Within r2SCAN meta-GGA, O6 V2 W1 (space group P4_2/mnm, no. 136) (uniaxial [100] strain of +1.5%, laterally clamped) is found to have a net moment of 0.44 μB per atom.

Experimentally, unstrained Co2FeSi (L2_1, Fm-3m) has a saturation moment per atom of 1.5 μB (ordered bulk samples). Within MGGAC, full-Heusler Co2FeSi (uniaxial [111] strain of +3%, laterally clamped) is found to have a net moment of 1.50 μB per atom.

Within GAM, Ni1 O3 Zr1 (space group R-3, no. 148) (in the NiTiO3 lattice) is found to have a net moment of 0.40 μB per atom.

FeCl2F6 (space group R-3) (at 6 GPa) was studied in DFT (PBEsol), where its net moment equals 0.23 μB per atom.

Within DFT (PBEsol), Co1 Fe4 Ga5 (space group P4/mmm, no. 123) is found to have a net moment of 0.25 μB per atom.

Within DFT (PBEsol), MoCo7 (space group P-6m2) is found to have a net moment of 0.85 μB per atom.

Within r2SCAN meta-GGA, Tl2MnSnTe4 (space group I-42m) (+2% biaxial strain in the (001) plane, other dimensions held) is found to have a net moment of 0.00 μB per atom.

Within r2SCAN meta-GGA, Al2 Fe5 V1 (space group R-3m, no. 166) (remark: doubtful: the cell isn't fully relaxed) is found to have a net moment of 1.17 μB per atom.

Al1 Mn6 Pt1 (space group Pm-3, no. 200) was studied in HSE06 hybrid DFT, where its net moment equals 2.97 μB per atom.

Within r2SCAN meta-GGA, Co6 In2 Sb1 Sn1 (space group P-6m2, no. 187) is found to have a net moment of 0.83 μB per atom.

S3 Se5 Sn2 V2 (space group P3m1, no. 156) (AFM, alternating (10-10) planes) was studied in rev-vdW-DF2, where its net moment equals 0.00 μB per atom.

F2 Np1 O2 (space group R-3m, no. 166) (uniaxial [11-20] strain of +3%, laterally clamped) was studied in rVV10, where its net moment equals 0.20 μB per atom.